Calculated properties

a Si vacancy with added 3 H near the interface of pseudomorphic Si0.5Ge0.5 on Si(001), 3.4 Å into the Si from interface 1
functional: r2SCAN meta-GGA
remark: one site in one model; not checked against measurements
binding energy (positive if bound) relative to 3 free H atoms (charge +1 before and after): 9.06 eV
binding energy (positive if bound) relative to 3 free H atoms (charge 0 before and after): 9.13 eV
binding energy (positive if bound) relative to 3 free H atoms (Fermi level at the VBM of Si0.5Ge0.5): 9.13 eV
binding energy (positive if bound) relative to 3 free H atoms (Fermi level at mid-gap of Si0.5Ge0.5): 8.89 eV
binding energy (positive if bound) relative to 3 free H atoms (Fermi level at the CBM of Si0.5Ge0.5): 8.65 eV

Si vacancy with 3 added H atoms near the HfO2/Si(001) interface, 3.1 Å into the Si from interface 1, the upper (001) face of Si against HfO2
functional: HISS
remark: one site in one model; includes a wider rearrangement of the stack; its rebonding leaves an atom further out short of a bond; not checked against measurements
binding energy (positive if bound) relative to 3 free H atoms (Fermi level at the VBM of Si): 7.31 eV
binding energy (positive if bound) relative to 3 free H atoms (Fermi level at mid-gap of Si): 8.33 eV